DFT results

- ordered In0.5Al0.5Se (R-3m, #166): TM volume 22.8 Å^3/atom
- InSe, atomically thin sheet, +1.6% uniaxial strain along the shortest lattice vector, other dimensions fixed: r2SCAN strain energy 1.533 meV/atom, in-plane uniaxial stress (+ tensile, − compressive) 0.891 N/m